DFT results

We ran r²SCAN+rVV10 on U2PtSb4 (space group P-4m2, No. 115) and found that its calculated bandgap is 0.00 eV.
We ran hybrid DFT (HSE06) on RbCuC2 (space group P4_2/mmc, No. 131) and found that its calculated bandgap is 3.09 eV.
When Hf2TiNi2Rh2As4 (space group Pm, No. 6) is calculated with DFT (r2SCAN), the calculated bandgap is 0.00 eV.
When AlCrF6 (space group R-3) is calculated with hybrid DFT (HSE06), the calculated bandgap is 5.62 eV.
When SrNiF4 (space group Cmc21) is calculated with hybrid DFT (HSE06), the calculated bandgap is 6.42 eV.
When C15H17IO3 (space group P-1, No. 2) is calculated with r²SCAN+rVV10, the calculated bandgap is 3.26 eV.
When Ni5(Se2O5)2(HSeO3)2Cl4 (space group C2/c) is calculated with hybrid DFT (HSE06), the calculated bandgap is 4.20 eV.
We ran hybrid DFT (HSE06) on CaSnS2 (space group P2_1/c, No. 14) and found that its calculated bandgap is 1.32 eV.